First-principles data

formula; case; theory; remark; thermochemical threshold energy at 0 K [eV]
gas-phase dissociative ionization e⁻ + Zr(OMe)4(OMe2) → Zr(OMe)4⁺ + Me2O + 2 e⁻; -; r2SCAN-D4//ωB97X-D3(BJ); not checked against measurements; 9.11
the gas-phase dissociative ionization e⁻ + Cr(C6H6)(CO)2 → Cr(CO)2 + C6H6⁺ + 2 e⁻; -; r2SCAN-D4//ωB97X-D3(BJ); "not checked against measurements; a ground state's spin is unsure"; 11.31
gas-phase C2H4⁺ formation via e⁻ + TiF4(C2H4) → TiF4 + C2H4⁺ + 2e⁻; -; CCSD(T)//ωB97X-D3(BJ); "not checked against measurements; some of this molecule's thresholds have a large triples correction"; 10.63
the gas-phase dissociative ionization e⁻ + SiH(NMe2)3 → Si(NMe2)3⁺ + H + 2 e⁻; -; CCSD(T)//ωB97X-D3(BJ); not checked against measurements; 8.84
gas-phase dissociative electron attachment e⁻ + Ti(MeCp)H3 → Ti(MeCp)H2⁻ + H; -; r2SCAN-D4//ωB97X-D3(BJ); not checked against measurements; 1.57
gas-phase dissociative ionization e⁻ + BH(NMe2) → BH + NMe2⁺ (rearranged) + 2 e⁻; -; PBE0-D3(BJ)//ωB97X-D3(BJ); not checked against measurements; 10.78
gas-phase dissociative ionization e⁻ + SeH(OSiMe3) → SeH⁺ + OSiMe3 + 2 e⁻; -; r2SCAN-D4//ωB97X-D3(BJ); not checked against measurements; 12.33
the gas-phase ion-pair formation e⁻ + Ti(SiH3)(NMe2)3 → Ti(NMe2)3⁺ + SiH3⁻ + e⁻; -; B2GP-PLYP-D3(BJ)//ωB97X-D3(BJ); not checked against measurements; 6.77
the gas-phase dissociative electron attachment e⁻ + Ru(NH2)(hfac)(CO)2 → Ru(hfac)(CO)2⁻ + NH2; hfac: hexafluoroacetylacetonato; PBE0-D3(BJ)//ωB97X-D3(BJ); not checked against measurements; -0.43
gas-phase dissociative electron attachment e⁻ + Ti(NMe2)3(SMe) → Ti(NMe2)3 + SMe⁻; -; B2GP-PLYP-D3(BJ)//ωB97X-D3(BJ); not checked against measurements; 1.94
the gas-phase dissociative ionization e⁻ + InBr3(NCMe) → InBr3⁺ + MeCN + 2 e⁻; NCMe: acetonitrile; CCSD(T)//ωB97X-D3(BJ); not checked against measurements; 11.14
gas-phase dissociative electron attachment e⁻ + Co(CO)2(NO)(PMe3) → Co(CO)2(PMe3) + NO⁻; -; ωB97M-V//ωB97X-D3(BJ); "not checked against measurements; spin-contaminated"; 1.70
gas-phase dissociative ionization e⁻ + Sb(NMe2)2 → Sb(NMe2) + NMe2⁺ (rearranged) + 2 e⁻; -; r2SCAN-D4//ωB97X-D3(BJ); "not checked against measurements; a ground state's spin is unsure"; 7.89
the gas-phase ion-pair formation e⁻ + BMe2Ph → BMe2⁺ + Ph⁻ + e⁻; -; B2GP-PLYP-D3(BJ)//ωB97X-D3(BJ); not checked against measurements; 9.91
gas-phase ion-pair formation e⁻ + Cu(acac)(C2Me2) → Cu(acac)⁻ + MeC≡CMe⁺ + e⁻; C2Me2: 2-butyne, acac: acetylacetonato; PBE0-D3(BJ)//ωB97X-D3(BJ); not checked against measurements; 10.39
AsCl2⁻ formation by dissociative electron attachment to gas-phase AsCl2(hmds), with neutral hmds as co-fragment; hmds: bis(trimethylsilyl)amido; PBE0-D3(BJ)//ωB97X-D3(BJ); "not checked against measurements; a ground state's spin is unsure"; 1.47
the gas-phase ion-pair formation e⁻ + TaF4(NiPr2) → TaF3(NiPr2)⁺ (rearranged) + F⁻ + e⁻; -; PBE0-D3(BJ)//ωB97X-D3(BJ); not checked against measurements; 8.70
gas-phase ion-pair formation e⁻ + NbCl4(NHtBu) → NbCl4⁻ + NHtBu⁺ (rearranged) + e⁻; -; ωB97M-V//ωB97X-D3(BJ); not checked against measurements; 4.77
gas-phase dissociative ionization e⁻ + ZnMe(NC4H8) → Zn(NC4H8) + CH3⁺ + 2 e⁻; ligand: pyrrolidino; CCSD(T)//ωB97X-D3(BJ); not checked against measurements; 13.11
gas-phase dissociative electron attachment e⁻ + Pt(vtms)(CO)2 → Pt(CO)2⁻ + SiMe3(vinyl); vtms: vinyltrimethylsilane; r2SCAN-D4//ωB97X-D3(BJ); not checked against measurements; 0.24
gas-phase dissociative ionization e⁻ + W(CO)5(thf) → W(CO)4(thf) + CO⁺ + 2 e⁻; thf: tetrahydrofuran; r2SCAN-D4//ωB97X-D3(BJ); not checked against measurements; 15.64
the gas-phase dissociative ionization e⁻ + TeCl(SMe) → TeCl + SMe⁺ (rearranged) + 2 e⁻; -; CCSD(T)//ωB97X-D3(BJ); not checked against measurements; 10.06
the gas-phase dissociative electron attachment e⁻ + Ti(NHtBu)(OMe)3 → Ti(NHtBu)(OMe)2⁻ + OCH3; -; B2GP-PLYP-D3(BJ)//ωB97X-D3(BJ); "not checked against measurements; a ground state's spin is unsure"; 4.30
the gas-phase dissociative electron attachment e⁻ + ZnMe(SiMe3) → Zn(SiMe3)⁻ + CH3; -; CCSD(T)//ωB97X-D3(BJ); not checked against measurements; 2.13
gas-phase dissociative electron attachment e⁻ + SnMe3(NiPr2) → SnMe2(NiPr2)⁻ + CH3; -; B2GP-PLYP-D3(BJ)//ωB97X-D3(BJ); not checked against measurements; 1.02
gas-phase dissociative electron attachment e⁻ + PtMe3(NH2) → PtMe3⁻ + NH2; -; r2SCAN-D4//ωB97X-D3(BJ); not checked against measurements; 0.71
the gas-phase dissociative electron attachment e⁻ + Cu(Me-amd)2 → Cu(Me-amd) + Me-amd⁻; Me-amd: N,N'-dimethylacetamidinato; ωB97M-V//ωB97X-D3(BJ); not checked against measurements; 1.11
gas-phase ion-pair formation e⁻ + Rh(CO)(NH3) → Rh(NH3)⁻ (as loosely held pieces) + CO⁺ + e⁻; -; r2SCAN-D4//ωB97X-D3(BJ); not checked against measurements; 16.41
gas-phase dissociative ionization e⁻ + CoCp(vtms) → CoCp⁺ + SiMe3(vinyl) + 2 e⁻; vtms: vinyltrimethylsilane; r2SCAN-D4//ωB97X-D3(BJ); not checked against measurements; 9.07
gas-phase dissociative ionization e⁻ + Co(MeCp)(C4H6) → Co(MeCp) + 1,3-C4H6⁺ + 2 e⁻; ligand: butadiene; r2SCAN-D4//ωB97X-D3(BJ); not checked against measurements; 11.87
gas-phase dissociative ionization e⁻ + SiH(NMe2) → SiH + NMe2⁺ (rearranged) + 2 e⁻; -; B2GP-PLYP-D3(BJ)//ωB97X-D3(BJ); not checked against measurements; 9.80
gas-phase dissociative ionization e⁻ + WCl5(NEt2) → WCl5⁺ + NEt2 + 2 e⁻; -; ωB97M-V//ωB97X-D3(BJ); not checked against measurements; 10.74